DFT results

[hybrid DFT (HSE06)] CrGe2 (I4/mmm): volume = 13.4 Å³ per atom
[PBE0] CaClI (C2/m), at 2 GPa: computed band gap = 6.07 eV